crystal & symmetry & method & remark & result \\
\hline
ordered In$_{0.5}$Al$_{0.5}$As$_{0.25}$P$_{0.75}$ & Pc & r²SCAN & - & formation enthalpy -0.54 eV/atom \\
Ag4 Yb1 & Pnma & GGA-PBE & - & formation enthalpy -0.17 eV/atom \\
F1 O2 V1 & Cc & r²SCAN & - & bulk elastic modulus 32 GPa \\
Nb1 S2 Sb1 & P6$_3$/mmc & r²SCAN, from the optical spectrum & - & plasma frequency of the Drude term 5.25 eV \\
In2 Mg2 Pd1 & I4mm & r²SCAN+rVV10 & - & volume per atom 19.9 A^3/atom \\
Cs1 Ga3 & I$\bar{4}$m2 & r²SCAN & - & mass per unit volume 5.45 g/cc; E$_{hull}$ (compound itself excluded from the hull) -39 meV atom⁻¹; atomisation energy per atom 2.53 eV/atom \\
Cs1 Ge4 Pt1 Rb2 & Pmmn & r²SCAN+rVV10 & - & spin polarization P of the electric current (P < 0 for minority spin) 0.0 %; v$_F$ (rms) 6.92 10⁵ m/s; minimum plasma frequency over all directions 0.25 eV; product of bulk resistivity and electron mean free path 42.3 10⁻¹⁶ Ω m²; resistivity times electron mean free path along the axis where the product is smallest 14.8 10⁻¹⁶ Ω m²; ħω_p (max) 4.92 eV \\
La1 Na1 Se2 & R$\bar{3}$m & r²SCAN & - & static dielectric constant κ 13.9 \\
In1 Mo1 S2 & P$\bar{6}$m2 & GGA-PBEsol & - & volume per atom 19.6 A^3/atom \\
B2 K1 Ru2 & I4/mmm & r²SCAN & the magnetic order is undecided & maximum atomic magnetic moment μ$_{max}$ 0.25 Bohr magnetons; μ_0M_s 0.07 T; magnitude of the spin polarization at the Fermi level 6 %; E(lowest non-FM order) − E(FM) -0.1 meV per magnetic atom \\
Br1 Cl1 Cs1 F1 & P4mm & r²SCAN+rVV10 & - & calculated energy gap 2.56 eV \\
Bi1 In1 Te3 & R3m & HSE & - & calculated energy gap 1.36 eV \\
Be3 Co2 Lu1 & P6/mmm & r²SCAN & - & magnetic moment per atom 0.00 μ_B/atom \\
wolframite-type ScTaO$_4$ & - & r²SCAN & without LO-TO splitting & highest Γ-point phonon frequency 831 cm⁻¹ \\
Rb3LuP2 & Ibam & an optimally tuned hybrid (PBE-based) & - & tuned percentage of short-range HF exchange 24.9 %; spread of the WF selected for tuning 3.58 Å² \\
Al3 Cu1 Mg2 & P6$_3$/mmc & r²SCAN & - & magnetic moment per atom 0.00 μ_B/atom \\
Os1 Si1 V2 & Ama2 & r²SCAN & - & magnetic moment per atom 0.00 μ_B/atom \\
LiNbMoO6 & Pc & r²SCAN with independent particles and HSE06's gap & - & ion-clamped dielectric constant within the independent-particle approximation (IPA) 5.14; Abbe value 18.5; polarization anisotropy of the absorption onset 0.11 eV; linear absorption coefficient at a wavelength of 589 nm 0.00 per μm \\
Cr2 Ge1 Se4 & C2/m & r²SCAN+rVV10 & - & m$_e$* 0.55 m_0 \\
Mg3NbN & P-3m1 & GGA-PBEsol & - & formation enthalpy -0.43 eV/atom \\
ordered K$_{0.5}$Na$_{0.5}$AuH$_3$ & I$\bar{4}$m2 & r²SCAN & - & formation enthalpy -0.18 eV/atom \\
Cl3 In1 K1 & P312 & r²SCAN & - & mass per unit volume 2.40 g/cc; E$_{hull}$ (compound itself excluded from the hull) 58 meV atom⁻¹; atomisation energy per atom 3.08 eV/atom \\
Zn2Se4O9 & P-1 & r²SCAN & - & calculated energy gap 2.27 eV \\
Co2 In1 Sc2 & P4/mbm & r²SCAN & - & Fermi velocity 2.72 10⁵ m/s \\